Relaxed structures from a DFT study of interstitial H near the interface of HfSiO4 on Si(001)

They can include metastable forms and reference structures, such as a clean host or a free molecule. Learned potentials proposed many of the starting structures, and made any amorphous part.

A periodic cell (H9Hf38O176Si246, charge -1), relaxed in HSE06:
469
Lattice="10.8885 10.8885 0 -10.8885 10.8885 0 -1.2979 0.0441 32.6726" pbc="T T T"
O 1.191 3.94 0.094
O 3.596 6.829 0.084
O 1.195 14.83 0.097
O 3.592 17.707 0.086
O -1.635 12.322 0.158
O 9.243 12.316 0.155
Si 4.823 5.782 0.446
Si 0.244 5.228 0.478
Si -5.261 10.251 0.468
Si 5.629 10.251 0.463
Si 0.249 16.119 0.484
Si 4.822 16.663 0.45
Si -2.776 13.393 0.638
Si 8.107 13.392 0.636
Si 2.551 7.931 0.736
Si -3.463 8.661 0.651
Si 7.429 8.665 0.651
Si -0.532 11.242 0.706
Si 10.347 11.239 0.708
Si 2.554 18.817 0.739
Si 2.272 2.891 0.767
Si 2.278 13.785 0.771
Si -1.567 4.185 1.742
Si -1.564 15.077 1.744
Si -4.446 6.877 1.805
Si 6.449 6.88 1.805
Si -4.397 12.136 1.772
Si 6.484 12.134 1.77
Si 3.844 4.16 1.906
Si -7.043 9.528 1.869
Si 3.845 9.531 1.865
Si -1.695 9.58 1.891
Si 9.19 9.577 1.905
Si 3.84 15.052 1.923
Si 1.037 1.414 2.058
Si 1.105 6.731 2.071
Si 1.042 12.31 2.062
Si 1.108 17.623 2.079
Si -3.006 5.493 3.099
Si -3 16.388 3.102
Si -0.332 8.179 3.232
Si -8.431 10.879 3.241
Si 2.469 10.887 3.242
Si -5.693 13.587 3.151
Si 5.192 13.576 3.157
Si -0.317 19.079 3.247
Si -0.314 2.85 3.299
Si -5.771 8.143 3.297
Si 5.123 8.154 3.293
Si -3.021 10.925 3.285
Si 7.852 10.924 3.289
Si -0.308 13.746 3.303
Si 2.507 5.431 3.394
Si 2.518 16.34 3.412
Si -4.318 14.978 4.502
Si 6.559 14.976 4.501
Si -1.703 6.824 4.572
Si -4.383 9.536 4.601
Si 1.079 9.529 4.577
Si 6.5 9.537 4.626
Si -7.084 12.283 4.553
Si -1.665 12.329 4.612
Si 3.807 12.278 4.582
Si 9.22 12.317 4.609
Si -1.688 17.714 4.572
Si 1.113 20.393 4.609
Si 1.082 4.103 4.691
Si 3.821 6.83 4.706
Si 1.083 15.007 4.692
Si 3.798 17.756 4.742
Si -5.717 10.947 5.905
Si -0.279 10.924 5.92
Si 10.615 10.916 5.909
Si -5.671 16.315 5.944
Si 5.209 16.321 5.933
Si 2.446 2.705 5.984
Si -0.315 5.494 5.962
Si -3.032 8.173 5.97
Si 2.419 8.2 5.993
Si 7.867 8.172 5.969
Si 5.145 10.917 5.965
Si 2.443 13.605 5.985
Si -3.007 13.672 5.971
Si 7.875 13.665 5.961
Si -0.294 16.404 5.976
Si -8.37 8.31 6.094
Si 1.053 1.36 7.328
Si -1.648 4.12 7.336
Si -4.354 6.776 7.34
Si 1.05 6.839 7.324
Si -1.64 9.556 7.281
Si 3.786 9.564 7.343
Si 9.256 9.554 7.28
Si 1.072 12.248 7.333
Si -4.376 12.281 7.291
Si 6.517 12.285 7.303
Si -7.065 14.981 7.299
Si -1.638 15.021 7.327
Si 3.822 14.989 7.298
Si -4.357 17.687 7.343
Si 1.089 17.768 7.298
Si -6.895 9.765 7.544
H -5.893 10.73 8.536
Si 2.44 5.464 8.635
Si -3.02 10.901 8.63
Si 7.885 10.905 8.637
Si 2.429 16.358 8.629
Si -0.287 2.746 8.679
Si -2.991 5.457 8.72
Si -5.713 8.116 8.711
Si -0.298 8.204 8.668
Si 5.152 8.178 8.685
Si -8.519 10.931 8.742
Si 2.428 10.909 8.716
Si -5.724 13.626 8.663
Si -0.293 13.629 8.68
Si 5.169 13.641 8.668
Si -3 16.343 8.719
Si -0.292 19.082 8.661
Si -1.672 1.373 10.018
Si 1.108 4.109 10.018
Si -7.122 6.79 10.039
Si 3.77 6.815 10.033
Si -1.639 6.856 10.048
Si -4.366 9.546 10.008
Si 6.541 9.549 10.022
Si -7.069 12.274 10.014
Si -1.681 12.252 10.009
Si 3.821 12.291 10.027
Si 1.101 14.999 10.006
Si -1.639 17.738 10.035
Si -4.378 4.094 10.062
Si -9.851 9.523 10.059
Si 1.06 9.529 10.053
Si -4.388 14.976 10.052
Si -3.038 2.7 11.411
Si -5.749 5.465 11.409
Si -0.253 5.487 11.356
Si -8.465 8.168 11.415
Si -3.006 8.205 11.411
Si 2.421 8.167 11.421
Si -11.214 10.897 11.379
Si -5.71 10.918 11.364
Si -0.324 10.896 11.369
Si 5.183 10.924 11.372
Si -3.045 13.583 11.405
Si -8.383 13.669 11.375
Si 2.489 13.672 11.377
Si -5.749 16.358 11.398
Si -0.256 16.373 11.356
Si -3.002 19.079 11.413
Si -1.641 4.118 12.648
Si -9.784 12.275 12.617
Si 1.099 12.268 12.618
Si -1.646 15.001 12.641
Si -4.389 6.835 12.749
Si -7.056 9.558 12.704
Si 3.831 9.557 12.704
Si -4.396 17.72 12.749
Si 1.069 6.802 12.809
Si -1.657 9.555 12.793
Si -4.411 12.234 12.828
Si 6.486 12.242 12.833
Si -7.064 15.014 12.818
Si 3.831 15.004 12.821
Si 1.071 17.692 12.802
Si -1.665 20.45 12.794
Si -0.234 2.756 13.914
Si -0.237 13.646 13.913
Si -3.034 5.404 14.027
Si -8.446 10.932 13.986
Si 2.444 10.932 13.989
Si -3.034 16.29 14.024
Si -5.721 8.243 14.125
Si -0.317 8.174 14.149
Si 5.168 8.246 14.127
Si -0.32 19.061 14.143
Si 2.47 5.479 14.193
Si -3.046 10.861 14.196
Si 7.839 10.861 14.203
Si -5.736 13.634 14.224
Si 5.153 13.63 14.232
Si 2.468 16.365 14.189
Si -1.583 1.449 15.274
Si -1.582 12.335 15.273
Si 1.055 4.039 15.398
Si -1.799 6.825 15.415
Si -9.738 9.562 15.374
Si 1.155 9.561 15.378
Si 1.054 14.927 15.396
Si -1.8 17.714 15.411
Si -7.029 6.873 15.53
Si 3.859 6.876 15.533
Si -7.221 12.273 15.488
Si 3.667 12.27 15.493
Si -4.279 4.073 15.554
Si -4.281 14.961 15.551
Si -4.37 9.488 15.67
Si 6.517 9.489 15.676
Si -0.5 5.301 16.564
Si -11.021 11.081 16.569
Si -0.13 11.082 16.57
Si -0.501 16.19 16.561
Si -5.26 5.875 16.689
Si -5.259 16.763 16.688
Si -2.53 2.967 16.783
Si -8.152 8.53 16.802
Si 2.739 8.531 16.808
Si -5.997 10.791 16.812
Si 4.891 10.79 16.818
Si -2.529 13.856 16.78
Si -3.561 7.543 16.874
Si -8.884 13.329 16.864
Si 2.004 13.33 16.865
Si -3.559 18.43 16.874
O -1.522 4.198 17.225
O -1.523 15.087 17.223
O -9.991 12.154 17.327
O 0.898 12.155 17.33
O -7.052 9.648 17.517
O 3.839 9.648 17.525
H -0.898 10.336 17.597
H -0.9 21.226 17.598
O 0.307 6.175 17.667
O 0.306 17.066 17.664
O -2.686 2.063 18.101
H -5.641 5.511 18.076
O -5.54 11.7 18.105
O 5.349 11.702 18.109
O -2.686 12.952 18.099
H -5.641 16.401 18.075
O -8.811 8.204 18.266
O 2.078 8.202 18.269
O -8.537 13.857 18.353
O 2.352 13.859 18.354
O -3.253 7.536 18.488
O -3.251 18.424 18.488
Hf 0.585 7.166 19.293
Hf 0.585 18.055 19.291
O -7.736 11.54 19.622
O 3.152 11.541 19.624
Si -6.106 11.892 19.601
Si 4.783 11.893 19.604
O -0.97 8.562 19.766
O -11.214 11.343 19.828
O -0.326 11.343 19.828
O -0.971 19.451 19.766
Hf -7.694 9.421 19.867
Hf 3.196 9.422 19.872
Hf -2.058 1.732 19.952
O -1.077 5.89 20.011
Hf -2.058 12.62 19.95
Hf -9.368 12.997 19.979
Hf 1.52 12.997 19.98
O -1.076 16.778 20.01
O -6.741 7.739 20.077
O 4.148 7.739 20.082
O -0.118 3.263 20.155
O -5.803 13.342 20.22
O 5.086 13.343 20.223
O -0.118 14.152 20.154
O 1.947 6.259 20.312
O -9.617 9.229 20.314
O 1.272 9.23 20.316
O -3.388 11.288 20.304
O 7.501 11.288 20.306
O -6.552 15.945 20.256
O 4.336 15.945 20.256
O 1.947 17.147 20.308
Hf -2.647 7.296 20.354
Hf -2.646 18.185 20.354
O -2.561 3.646 20.454
Si -0.228 9.848 20.494
O -5.69 10.545 20.47
O 5.199 10.545 20.472
O -2.561 14.534 20.453
Si -0.228 20.736 20.494
Si -1.173 4.395 20.724
Si 3.512 6.38 20.729
Si -1.173 15.283 20.723
Si 3.512 17.269 20.727
Si -6.644 14.515 21.004
Si 4.244 14.516 21.005
O -8.182 14.068 21.084
O 2.706 14.069 21.085
O -3.298 8.992 21.264
O 7.591 8.991 21.264
Si -4.27 10.369 21.437
Si 6.619 10.368 21.439
O -3.835 6.235 21.66
O -3.835 17.124 21.66
O -9.506 11.844 21.884
O 1.383 11.845 21.884
O -7.722 9.769 22.047
O 3.166 9.769 22.049
O -1.561 1.658 22.107
O -0.616 9.907 22.054
O -1.56 12.547 22.105
O -0.616 20.795 22.054
O -0.928 4.741 22.296
O -7.276 6.596 22.303
O 3.614 6.593 22.307
O -1.6 7.367 22.345
O -0.928 15.629 22.295
O -1.6 18.255 22.345
O -5.984 14.768 22.496
O 4.904 14.77 22.498
O -5.151 9.251 22.604
O 5.737 9.25 22.605
Si -8.23 11.187 22.709
Si 2.659 11.188 22.709
O -3.972 11.456 22.655
O 6.917 11.455 22.657
O -7.072 12.249 22.932
O 3.817 12.25 22.932
Si -2.87 12.557 23.121
Si 8.019 12.557 23.123
Si -1.231 6.044 23.218
Hf -3.545 8.008 23.187
Si -1.231 16.932 23.217
Hf -3.544 18.896 23.188
Hf -4.332 5.042 23.326
Hf -6.761 8.204 23.325
Hf 4.128 8.203 23.326
Hf -11.077 11.282 23.307
Hf -0.189 11.283 23.306
Hf -4.332 15.93 23.324
O -3.55 3.109 23.367
O -3.549 13.998 23.366
O -5.154 6.968 23.886
O 5.736 6.968 23.887
O -8.804 7.993 24.032
O 2.084 7.992 24.032
O -2.639 5.903 24.052
O -9.05 10.898 24.09
O 1.838 10.899 24.09
O -2.639 16.792 24.051
O 0.04 6.194 24.177
Hf -6.326 13.579 24.201
Hf 4.563 13.58 24.202
O 0.04 17.083 24.176
O -1.983 11.884 24.348
O 8.906 11.884 24.35
O -3.036 9.131 24.661
O 7.853 9.13 24.662
Si 1.334 6.824 24.886
O -0.242 10.031 24.95
Si 1.335 17.712 24.885
O -5.223 12.206 25.021
O 5.665 12.206 25.021
O -0.242 20.92 24.95
O -5.266 4.386 25.164
O 2.424 5.668 25.225
O -6.924 9.216 25.172
O 3.964 9.215 25.172
O -5.265 15.274 25.163
O 2.424 16.556 25.224
O -7.884 14.016 25.331
O 3.005 14.016 25.331
Hf -9.152 9.439 25.723
Hf 1.735 9.439 25.721
Hf -2.032 10.32 25.797
Hf 8.857 10.32 25.799
Si 2.522 4.394 26.216
O 0.949 7.689 26.195
Si 2.522 15.283 26.216
O 0.948 18.577 26.195
Si -4.983 11.992 26.58
Si 5.905 11.991 26.579
Si -6.376 9.28 26.701
Si 4.513 9.279 26.7
O 1.072 4.271 26.947
O -3.451 11.565 26.918
O 7.437 11.564 26.919
O 1.071 15.161 26.947
O -1.068 1.176 26.966
O -1.067 12.065 26.962
O -5.257 8.173 27.073
O 5.632 8.173 27.072
O -5.837 10.741 27.081
O 5.051 10.74 27.08
Hf -5.18 4.428 27.216
O -9.695 10.651 27.199
O 1.195 10.651 27.198
Hf -5.179 15.317 27.214
O -5.259 13.389 27.302
O 5.63 13.389 27.302
O -1.911 9.181 27.413
O -7.299 15.503 27.446
O 3.589 15.504 27.446
O -1.91 20.069 27.415
O -7.745 9.12 27.526
O 3.145 9.119 27.527
O -3.263 4.72 27.74
O -3.263 15.608 27.738
Si -10.688 11.666 27.828
Si 0.201 11.667 27.825
O -9.77 12.903 28.412
O 1.12 12.904 28.409
O -5.709 6.148 28.648
Si -5.103 7.657 28.627
Si 5.787 7.657 28.626
O -5.708 17.037 28.645
Hf -2.485 11.985 28.68
Hf 8.403 11.983 28.681
Hf 0.592 4.096 28.79
Hf 0.593 14.985 28.789
O -1.326 3.207 28.886
Si -2.419 8.895 28.91
O -1.326 14.095 28.885
Si -2.418 19.782 28.911
Si -2.246 4.595 28.989
O -3.519 7.694 28.995
Si -2.246 15.484 28.988
O -3.518 18.58 28.994
O -0.927 5.602 29.071
O -7.364 11.735 29.08
O 3.526 11.735 29.077
O -0.927 16.49 29.071
O -11.481 11.185 29.19
O -0.592 11.187 29.186
O -3.045 10.27 29.473
O 7.842 10.268 29.473
O -5.997 8.567 29.591
O 4.892 8.567 29.59
Si -8.592 12.584 29.591
Si 2.299 12.583 29.587
O -5.635 14.706 29.552
O 5.254 14.706 29.55
Hf 3.676 5.044 29.714
O 1.61 5.713 29.652
Hf -7.546 9.786 29.698
Hf 3.343 9.785 29.693
Hf 3.675 15.932 29.716
O 1.611 16.601 29.653
O -1.094 8.504 29.83
O -3.717 12.969 29.778
O 7.17 12.968 29.779
O -1.094 19.391 29.832
O -9.28 8.789 29.939
O 1.608 8.787 29.938
O -8.488 14.197 29.894
O 2.401 14.196 29.892
O -3.167 4.549 30.329
O -3.166 15.439 30.328
Si -4.339 3.399 30.433
Hf 0.168 7.014 30.419
Si -4.338 14.288 30.433
Hf 0.169 17.902 30.423
O -9.322 11.56 30.62
O 1.569 11.559 30.616
Hf -10.706 10.1 30.759
Hf 0.184 10.101 30.754
O 3.965 5.392 31.598
O -7.039 10.263 31.586
O 3.847 10.262 31.584
O 3.963 16.271 31.601
O -0.946 6.096 31.742
O -0.945 16.985 31.745
H -4.34 8.306 31.953
H 6.554 8.307 31.954
O -4.763 14.076 31.965
O 6.121 14.076 31.964
O 0.404 8.425 32.066
O -11.936 10.787 32.068
O -1.035 10.799 32.065
O 0.407 19.311 32.068
H -9.222 13.127 32.337
H 1.675 13.133 32.341
